At the HSE12s level, La8Sb2Se5S (space group Fmmm) (close pair) shows a density of states within about 0.4 eV of the Fermi level of 0.455 states/eV per atom.

According to r2SCAN meta-GGA, Ge substituting for In (next to 8 Ag and 4 In) in Ag5In3 (space group Cmmm) (1 in 12) has a density of states within about 0.4 eV of the Fermi level of 0.294 states/eV per atom.

At the HSE12s level, the V_In⁰ defect (site 1 of 5) in In5N2As2Sb (space group Cm) (30 atoms per supercell) shows a density of states within about 0.4 eV of the Fermi level of 0.231 states/eV per atom.

At the r²SCAN+SOC level, the Mg_Zn defect (next to 4 Au, 4 Ir and 6 Zn) in intermetallic Ir2AuZn3 (space group P4/mmm) (1/12 substitution) shows a density of states within about 0.4 eV of the Fermi level of 0.342 states/eV per atom.

According to N12, a neutral Mo vacancy in Sc2MoGa5 (space group I4mm) (32-atom cell) has a density of states within about 0.4 eV of the Fermi level of 0.459 states/eV per atom.

At the r²SCAN+rVV10 level, HgBa2CuO4 (space group P4/mmm) shows a density of states within about 0.4 eV of the Fermi level of 0.103 states/eV per atom.

According to SG4, K2PdNiH6 (space group P-3m1) has a density of states within about 0.4 eV of the Fermi level of 0.102 states/eV per atom.

According to DFT (PBEsol), La2RuRhGe4 (lanthanum ruthenium rhodium germanide) (space group Pm) has a density of states within about 0.4 eV of the Fermi level of 0.418 states/eV per atom.